First-principles data

ωB97M-V//r2SCAN+rVV10 gives an inhibitor layer of butyltrihydroxysilane (bound by Si(nBu)(OH)3 + OH* → SiC4H11O3* + H2O) on amorphous Al₂O₃ with 7.2 OH/nm² (1.11 nm² supercell) (remark: r2SCAN+rVV10 missed its lab check on layers' densities and losses; one patch of a glass that a learned potential made; sensitive to the site; the slab has a lower form) a saturation uptake per unit area, until sites run out or further molecules gain over 1.2 eV less than the first of 3.6 molecules per nm².
r2SCAN+rVV10 gives an inhibitor layer of aniline (bound by aniline → C6H6N* + H*, opening a bond of the surface) on methyl-functionalized amorphous SiO₂ (model of SiOCH) with 2.8 Si-CH₃/nm² and 1.4 OH/nm² (1.45 nm² supercell) (remark: this method missed its lab check on layers' densities and losses; one patch of a glass that a learned potential made; sensitive to the site; the slab may have a lower form; this layer may not form) a saturation uptake per unit area, until sites run out or further molecules gain over 0.8 eV less than the first of 4.1 molecules per nm².
rev-vdW-DF2//r2SCAN+rVV10 predicts that an inhibitor layer of (dimethylamino)trimethylsilane (bound by SiMe3(NMe2) → SiC5H14N* + ½ H2) on Cu(111) (clean surface) (1.48 nm² supercell) (remark: r2SCAN+rVV10 missed its lab check on layers' densities and losses; the full layer is unfavourable at 200 °C and 100 Pa; the full layer's count is a toss-up; this layer may not form) has a saturation uptake per unit area, until sites run out or further molecules gain over 0.5 eV less than the first of 2.7 molecules per nm².
optB88-vdW//r2SCAN+rVV10 predicts that an inhibitor layer of aniline (bound by aniline → C6H6N* + ½ H2) on (2×2) oxygen-covered Ru(0001) surface (¼ ML in threefold hcp sites) (1.76 nm² supercell) (remark: r2SCAN+rVV10 missed its lab check on layers' densities and losses) has a saturation uptake per unit area, until sites run out or further molecules gain over 0.6 eV less than the first of 4.0 molecules per nm².